DFT results

compound; symmetry; system; theory; remark; result
sodium gallate; I-42d; (110) slab, 5.5 Å film; MS1; -; electron affinity 2.8 eV
Bi1 F5 Sr1; C2/c; (110) slab, 8.4 Å film; HSE06 hybrid DFT; -; ionization energy 8.0 eV
C3 Ge4 Si1; I-42m; -; LC-ωPBE; -; calculated band gap 5.6 eV
Br2 Cu1 Fe1 I2; P1; -; HSE06 hybrid DFT; -; "calculated widest gap near the Fermi level 2.021 eV; calculated gap between filled and empty levels 2.021 eV; largest spin moment on one atom 3.930 μB"
In3 Rh7; P-1; -; DFT (PBEsol); -; density of states within about 0.4 eV of the Fermi level 1.111 states/eV per atom
Cu1 Ga1 Zn3; Cmcm; (010) slab, 17.2 Å film; DFT (PBEsol); -; surface energy 1.1 J/m2
Mo4 Ta1 W4; I4/mmm; -; PET-OMat-S (machine-learned potential); -; lowest optical phonon at the zone centre (negative if imaginary) 114.5 cm⁻¹
Al1 Mg1 Zr6; P4/mmm; Sn_Al, 1 in 4; OFR2; -; density of states within about 0.4 eV of the Fermi level 0.961 states/eV per atom
Mn2CoAl2B2; Cmmm; (100) surface, 5.7 Å film; HSE06 hybrid DFT; -; calculated band gap 0.0 eV
Cd2 Mn3 Pd1 Ti2; Fmmm; -; r2SCAN meta-GGA; doubtful; volume 17 Å³/atom
ZnTe; R-3m; neutral Zn vacancy, 28-atom cell; r2SCAN+D3(BJ); -; largest shift of a host atom 0.225 Å
Co4 Ge4 Nb1 Zr1; Cmmm; -; r2SCAN meta-GGA; -; bulk modulus 185 GPa